DFT results

Q: What does r²SCAN+rVV10 give for a (001)-oriented SrRuO3/P4mm-PbTiO3/SrRuO3 heterostructure with RuO2-terminated electrodes under short-circuit boundary conditions (ferroelectric thickness 17 cation layers, PbO terminal planes, -3% strain along both in-plane axes, cubic perovskite SrRuO3 contacts strained to match the film, ideally abrupt interfaces, one domain) (remark: the same calculation in HSE06 missed its lab check; sensitive to spin; carriers spilled into the film in r2SCAN+rVV10, so barriers and fields reflect a pinned band edge, not the interface)?
A: The n-type SBH (polarization away from the interface) is 1.75 eV, the electron barrier Φ_e at the interface with positive bound polarization charge is -0.27 eV, the hole Schottky barrier height with polarization pointing away from the interface is 0.31 eV and the depth of the valence-band maximum below the electrode Fermi level (P toward the interface) is 2.33 eV.

Q: What does PBEsol on r²SCAN+rVV10 geometries give for a shorted capacitor of polar (Pca21) HfO2 (001) between Si-ended MoSi2(001) electrodes (8 cation planes thick, tetragonal MoSi2 strained to fit the film, abrupt single-domain model, polarization counted from cubic fluorite) (remark: the same calculation in HSE06 missed its lab check)?
A: The n-type SBH (polarization away from the interface) is 1.65 eV, the electron barrier Φ_e at the interface with positive bound polarization charge is 2.28 eV, the hole Schottky barrier height with polarization pointing away from the interface is 2.80 eV and the depth of the valence-band maximum below the electrode Fermi level (P toward the interface) is 2.17 eV.

Q: What does PBEsol with a finer k-mesh on r²SCAN+rVV10 geometries give for a shorted capacitor of wurtzite AlN (0001) between W(110) electrodes (8 cation planes thick, bcc W strained to fit the film, abrupt single-domain model) (remark: the same calculation in HSE06 missed its lab check)?
A: The n-type SBH (polarization away from the interface) is 1.71 eV, the electron barrier Φ_e at the interface with positive bound polarization charge is 2.46 eV, the hole Schottky barrier height with polarization pointing away from the interface is 2.53 eV and the depth of the valence-band maximum below the electrode Fermi level (P toward the interface) is 1.78 eV.

Q: What does RPBE on r²SCAN+rVV10 geometries give for a tetragonal P4mm PbTiO3(001) ferroelectric capacitor with V(001) electrodes under short-circuit boundary conditions (16 cation planes thick, ending in TiO2 below and PbO above, bcc V strained to fit the film, abrupt single-domain model, polarized away from the top interface) (remark: the same calculation in HSE06 missed its lab check; the electrode is strained by up to 7.9%; sensitive to the k-mesh; carriers spilled into the film in r2SCAN+rVV10, so barriers and fields reflect a pinned band edge, not the interface)?
A: The n-type SBH (polarization away from the interface) is 0.00 eV, the electron barrier Φ_e at the interface with positive bound polarization charge is -0.30 eV, the hole Schottky barrier height with polarization pointing away from the interface is 1.75 eV and the depth of the valence-band maximum below the electrode Fermi level (P toward the interface) is 2.05 eV.

Q: What does RPBE on r²SCAN+rVV10 geometries give for a short-circuited Ru(0001)/Hf0.5Zr0.5O2(111)/Ru(0001) capacitor with a polar Pca2_1 film (6 cation planes thick, ordered alloy, hcp Ru strained to fit the film, abrupt single-domain model, polarization counted from cubic fluorite, with 1 O removed for each outermost cation at its top interface, polarized toward the top interface) (remark: the same calculation in HSE06 missed its lab check)?
A: The n-type SBH (polarization away from the interface) is 1.53 eV, the electron barrier Φ_e at the interface with positive bound polarization charge is 1.28 eV, the hole Schottky barrier height with polarization pointing away from the interface is 2.59 eV and the depth of the valence-band maximum below the electrode Fermi level (P toward the interface) is 2.84 eV.

Task: estimate the r²SCAN+rVV10 result for a short-circuited W(110)/Hf0.5Zr0.5O2(001)/W(110) capacitor with a polar Pca2_1 film (up-polarized monodomain film of 8 cation planes, chemically ordered, abrupt contacts, mismatch taken up by straining the bcc W, cubic fluorite as the zero of P, top contact with a complete Y layer replacing the outermost cations and 1/2 O missing per cation replaced) (remark: the same calculation in HSE06 missed its lab check).
Answer: n-type SBH (polarization away from the interface) 1.41 eV, electron barrier Φ_e at the interface with positive bound polarization charge 1.01 eV, hole Schottky barrier height with polarization pointing away from the interface 3.17 eV and depth of the valence-band maximum below the electrode Fermi level (P toward the interface) 3.57 eV

Task: estimate the r²SCAN+rVV10 result for a shorted capacitor of wurtzite AlN (0001) between Ti-ended TiN(111) electrodes (8 cation planes thick, rock-salt TiN strained to fit the film, abrupt single-domain model) (remark: the same calculation in HSE06 missed its lab check; sensitive to spin).
Answer: n-type SBH (polarization away from the interface) 2.12 eV, electron barrier Φ_e at the interface with positive bound polarization charge 2.49 eV, hole Schottky barrier height with polarization pointing away from the interface 2.82 eV and depth of the valence-band maximum below the electrode Fermi level (P toward the interface) 2.45 eV

Task: estimate the PBEsol on r²SCAN+rVV10 geometries result for a shorted capacitor of tetragonal (P4mm) BaTiO3 (001) between SrO-ended SrRuO3(001) electrodes (17 cation planes thick, ending in TiO2, cubic perovskite SrRuO3 strained to fit the film, abrupt single-domain model, with Hf in place of all the outermost cations at its top interface, polarized toward the top interface) (remark: the same calculation in HSE06 missed its lab check; a band edge may be pinned at the Fermi level).
Answer: n-type SBH (polarization away from the interface) 0.85 eV, electron barrier Φ_e at the interface with positive bound polarization charge 0.14 eV, hole Schottky barrier height with polarization pointing away from the interface 0.95 eV and depth of the valence-band maximum below the electrode Fermi level (P toward the interface) 1.66 eV

Q: What does PBEsol with a finer k-mesh on r²SCAN+rVV10 geometries give for (0001)-oriented wurtzite GaN between short-circuited niobium-terminated NbN(111) electrodes (8 cation layers thick, rock-salt NbN strained to match the film, single domain) (remark: the same calculation in HSE06 missed its lab check; an interface reacted; a band edge is near the Fermi level in r2SCAN+rVV10, so carriers may spill into the film; in GaN, electron barriers came out too high and hole barriers too low)?
A: The n-type SBH (polarization away from the interface) is 0.46 eV, the electron barrier Φ_e at the interface with positive bound polarization charge is -0.05 eV, the hole Schottky barrier height with polarization pointing away from the interface is 1.48 eV and the depth of the valence-band maximum below the electrode Fermi level (P toward the interface) is 1.99 eV.

Task: estimate the PBEsol with a finer k-mesh on r²SCAN+rVV10 geometries result for the Ru(0001)/w-AlN(0001)/Ru(0001) junction in short circuit (8 cation planes thick, hcp Ru strained to fit the film, abrupt single-domain model) (remark: the same calculation in HSE06 missed its lab check; sensitive to the k-mesh).
Answer: n-type SBH (polarization away from the interface) 2.56 eV, electron barrier Φ_e at the interface with positive bound polarization charge 2.69 eV, hole Schottky barrier height with polarization pointing away from the interface 1.67 eV and depth of the valence-band maximum below the electrode Fermi level (P toward the interface) 1.54 eV

Task: estimate the spin-polarized r²SCAN+rVV10 on geometries relaxed without spin result for a shorted capacitor of tetragonal (P4mm) BaTiO3 (001) between V(001) electrodes (17 cation planes thick, ending in BaO, bcc V strained to fit the film, abrupt single-domain model, polarity named as it started) (remark: the same calculation in HSE06 missed its lab check; the electrode is strained by up to 5.9%; the film lost most of its polarization as it relaxed; carriers spilled into the film in r2SCAN+rVV10, so barriers and fields reflect a pinned band edge, not the interface; rough, as the potential in the film isn't linear).
Answer: n-type SBH (polarization away from the interface) -0.43 eV, electron barrier Φ_e at the interface with positive bound polarization charge -0.41 eV, hole Schottky barrier height with polarization pointing away from the interface 2.59 eV and depth of the valence-band maximum below the electrode Fermi level (P toward the interface) 2.57 eV

Task: estimate the TASK on r²SCAN+rVV10 geometries result for a shorted capacitor of polar (Pca21) HfO2 (001) between Pd(111) electrodes (8 cation planes thick, fcc Pd strained to fit the film, abrupt single-domain model, polarization counted from cubic fluorite) (remark: the same calculation in HSE06 missed its lab check; the electrode is strained by up to 5.3%; an electrode reconstructed).
Answer: n-type SBH (polarization away from the interface) 3.38 eV, electron barrier Φ_e at the interface with positive bound polarization charge 3.84 eV, hole Schottky barrier height with polarization pointing away from the interface 2.49 eV and depth of the valence-band maximum below the electrode Fermi level (P toward the interface) 2.04 eV